[vdW-DF-C09] monoclinic MoReS₄ (Cm), 2D sheet, 2 layers: computed smallest direct gap = 0.590 eV
[optPBE-vdW] FePd4 (I4/m), (110) surface, 12.9 Å film: net spin moment = 0.90 μ_B/atom
[LDA] Hf3Nb3B4 (Amm2) (remark: doubtful: it includes the strain energy of another functional's geometry): energy relative to the composition-weighted average of Nb₃B₂ and Hf₃B₂ in their P4/mbm forms = -9.975 meV per atom
[SevenNet-l3i5 (machine-learned potential)] monoclinic MgHgZn₂Se₄ (Cm): compression modulus = 48 GPa
[PBEsol] rhombohedral La₃Y₅S₈ (R-3m), neutral missing S atom (next to 3 La and 3 Y), 32-atom cell: electronic density of states near the Fermi level (within about 0.4 eV) = 0.490 states/eV per atom
[r²SCAN] hexagonal Ta₄InC₃ (P6₃/mmc), Pb dopant on an In site, 25% Pb: electronic density of states near the Fermi level (within about 0.4 eV) = 0.291 states/eV per atom
[r2SCAN+rVV10] cubic Fr₃FeF₆ (Fm-3m), (110) face, 10.1 Å film: maximum site-projected spin moment = 4.165 μB
[HSE06] trigonal ScHf₂N₃ (P-3m1) (remark: doubtful: it includes the strain energy of another functional's geometry): E_form = -1.92 eV/atom
[PBEsol] Ba3Ga2, (110) film, about 12 Å thick: lattice parameter along the a axis = 6.311 Å, b-axis lattice constant = 9.190 Å, mean nearest-neighbour distance = 3.035 Å, thickness excluding van der Waals radii = 10.52 Å
[PET-OMat-S (machine-learned potential)] orthorhombic ZrTiCo₂Ge₂ (Pmn2₁): polycrystalline transverse sound velocity = 3.187 km/s, Debye temperature ΘD from the average sound velocity = 431.0 K
[BEEF-vdW] monoclinic Sn₄Si₉C (Cm) (remark: doubtful: it includes the strain energy of another functional's geometry): E_form = 0.27 eV/atom
[HSEsol] cubic SrNiSi (P2₁3), (001) face, 9.4 Å film: electronic density of states near the Fermi level (within about 0.2 eV) = 0.467 states/eV per atom
[PET-OMat-S (machine-learned potential)] monoclinic Cr₂AgS₄ (C2/m): lowest zone-center optical phonon frequency (negative if imaginary) = 49.04 cm⁻¹
[HSE06] monoclinic Cd₂Al₈Sb₂AsP₅Se₂ (Pm): density ρ = 3.753 g/cm³, mean nearest-neighbour distance = 2.427 Å, lattice parameter along the a axis = 7.009 Å, b-axis lattice constant = 4.041 Å, cell length c = 16.91 Å, lattice parameter β (conventional cell) = 97.93 deg
[HSEsol] ScInS₂, slab cut parallel to the (11-20) plane, about 7 Å thick (on the ordered crystal's own axes), with Te for the outermost S: computed smallest direct gap = 1.424 eV
[PBEsol] hexagonal MoRu₇ (P-6m2), (11-20) face, 5.4 Å film: electronic density of states near the Fermi level (within about 0.2 eV) = 1.408 states/eV per atom
[LAK] monoclinic ordered Nb₂Se₁.₅S₁.₅ (Pm) (remark: doubtful: it includes the strain energy of another functional's geometry): E_form = -1.08 eV/atom
[WC] tetragonal YTe₂ (P4/nmm) (remark: doubtful: it includes the strain energy of another functional's geometry): E_form = -1.21 eV/atom
[MACE-MPA-0 (machine-learned potential)] orthorhombic Mn₅Ge (Cmmm) (remark: doubtful: it relaxed to a cell whose proportions differ from the given one's by over 8%; without LO-TO splitting): highest optical phonon frequency at Γ = 228 cm⁻¹
[HSE06] YbTaO4 (P2/c), (010) surface, 10.7 Å film (remark: 4f levels left out): electron affinity χ = 3.09 eV
[MN12-SX] tetragonal ordered Zn₀.₂Cd₀.₈Se (I-4): computed band gap = 1.53 eV
[r²SCAN] monoclinic NbVW₂Si₂C₆ (Cm): density ρ = 7.428 g/cm³, mean nearest-neighbour distance = 1.953 Å, lattice parameter along the a axis = 17.61 Å, b-axis lattice constant = 3.141 Å, cell length c = 5.433 Å, lattice parameter β (conventional cell) = 107.8 deg
[vdW-DF2] monoclinic IrPtGe₂ (P2₁/m): electronic density of states near the Fermi level (within about 0.4 eV) = 0.224 states/eV per atom
[PBEsol] CaNi2O5 (Pmmn) (remark: doubtful): E_form = -1.22 eV/atom